DFT results

r2SCAN run on Rh3Se8 in R-3 finished: shear modulus = 54 GPa, Young's modulus = 135 GPa
r2SCAN run on InZr2S4 in P2/m finished: shear modulus = 19 GPa, Young's modulus = 47 GPa
r2SCAN run on Zr3Rh in I-42m, no spin finished: shear modulus = 14.4 GPa, Young's modulus = 41.5 GPa
r2SCAN+rVV10 run on CsLaTe2 in R-3m finished: shear modulus = 15 GPa, Young's modulus = 39 GPa
r2SCAN+rVV10 run on Hf3Te in I-4 finished: shear modulus = 46 GPa, Young's modulus = 123 GPa
r2SCAN run on La3ZrIn12 in P4/mmm finished: shear modulus = 29 GPa, Young's modulus = 76 GPa
r2SCAN run on ordered Ga1.5Al0.5O3 in P-1 finished: shear modulus = 88 GPa, Young's modulus = 228 GPa
r2SCAN+rVV10 run on PbHg2I6 in C2/m finished: shear modulus = 5 GPa, Young's modulus = 13 GPa
PBEsol run on Sr2Pt7AlAs3 in I-4m2 finished: shear modulus = 43 GPa, Young's modulus = 116 GPa
r2SCAN run on CdTiNb2O8 in P2 finished: shear modulus = 59 GPa, Young's modulus = 158 GPa
r2SCAN run on Hf4Mn2In5 in Pbam finished: shear modulus = 56 GPa, Young's modulus = 140 GPa
r2SCAN run on OsAl in Pm-3m finished: shear modulus = 133 GPa, Young's modulus = 340 GPa
r2SCAN+rVV10 run on Ba2ZrSe2S2 in I4/mmm finished: shear modulus = 30 GPa, Young's modulus = 78 GPa
r2SCAN+rVV10 run on Ba2Ge2Se5 in Pnma finished: shear modulus = 17 GPa, Young's modulus = 42 GPa
r2SCAN+rVV10 run on Sc4Ir7Ga6 in Im-3m finished: shear modulus = 80 GPa, Young's modulus = 210 GPa
r2SCAN run on KBaGdMo3O12 in C2 finished: shear modulus = 29 GPa, Young's modulus = 76 GPa